First-principles data

Calculations on the point defect Mg(Te) in hexagonal gallium monotelluride (space group P6₃/mmc, no. 194) (1/16 substitution) with r²SCAN+D3(BJ) yield a lattice parameter a of 4.057 angstrom, a cell parameter along the c axis of 16.56 angstrom, an average nearest-neighbor distance at the 3-coordinate dopant site of 2.793 angstrom and a change in cell volume per atom of -3.164 %.
Calculations on SnIn₂Se₃ (space group P2₁/m, no. 11) with MS2 (remark: doubtful: it includes the strain energy of another functional's geometry) yield an E_form of -0.37 eV per atom.
Calculations on the point defect V(In)× (site 5 of 5) in In₁₂ScSr₃ (space group P4/mmm, no. 123) (simulation box of 32 atoms) with DFT (PBEsol) yield a N(E) within ~0.4 eV of EF of 0.533 states/eV per atom.
Calculations on the (010) surface plane of Au₆RhZr₂ (space group C2/m, no. 12) (film 5.8 angstroms in thickness) with DFT (PBEsol) yield a γ_surf of 1.75 J/m^2.
Calculations on AsS₂ (space group P2₁, no. 4) with PBEsol+D3(BJ) yield a theoretical largest energy gap near the Fermi level of 1.195 eV and a theoretical electronic gap between occupied and empty levels of 1.195 eV.
With optB86b-vdW, we obtain for the (001) surface plane of Cu₄Ru₂La₃ (space group C2/m, no. 12) (film 8.0 angstroms in thickness) (remark: doubtful: it includes the strain energy of another functional's geometry) a γ_surf of 1.19 J/m^2.
With optPBE-vdW, we obtain for the (110) surface plane of CoIr₂Ru (space group P4/mmm, no. 123) (film 5.7 angstroms in thickness) (remark: doubtful) a spin polarization near the Fermi level of -30.88 %.
With r²SCAN+SOC, we obtain for NbSiSb (space group P4/nmm, no. 129) a N(E) within ~0.2 eV of EF of 0.157 states/eV per atom.
Calculations on the point defect Cd(W) (6-fold site) in W₂La₂O₉ (space group P1̄, no. 2) (1/4 substitution) with DFT (PBEsol) yield a M_tot per cell of 4 μ_B and a highest spin magnetic moment among all atomic sites of 0.765 μ_B.
With DFT-LDA, we obtain for a neutral Ga vacancy in Ti3Co2Ga3 (space group P31m) (24-atom cell, from the pure elements) (remark: doubtful: it includes the strain energy of another functional's geometry) an E_f of 2.84 eV.
Calculations on Na substituting for Ba (5-fold site) in Ba2OFAt (space group C2/m) (1 in 12) with r²SCAN+rVV10 yield a substitution energy E_sub of 4.34 eV.
With r²SCAN+rVV10, we obtain for the (110) surface plane of NiMg₅ (space group P4/mmm, no. 123) (film 8.8 angstroms in thickness) a N(E) within ~0.2 eV of EF of 0.523 states/eV per atom.